First-principles data

Formula; Space group; Functional; Result
TlCuPu2S4; #63; r2SCAN shifted to the HSE06 gap; "refractive index n_a at 589 nm 3.11; refractive index along the b axis at 589 nm 2.68; refractive index along the c axis at 589 nm 2.96"
SrPd2F6; C2/m; r2SCAN+rVV10; "distance between the nearest palladium and fluorine atoms 1.94 Å; distance between the nearest strontium and fluorine atoms 2.41 Å"
Ba3MgZn3; #63; r²SCAN; "mean Ba Bader volume 34.4 Å³; mean Mg Bader volume 19.2 Å³; mean Zn Bader volume 36.8 Å³"
Zr5As3S; #193; r²SCAN; "bare conduction-electron plasma energy E_p 3.19 eV; smallest principal value of unscreened ħω_p 2.67 eV; ħω of the lowest plasmon 19.22 eV; plasmonic quality factor −ε_1/ε_2 at 633 nm 0.35; solar-weighted absorptance of an optically thick sample 41 %; luminous transmittance of a 10 nm thick film 25 %"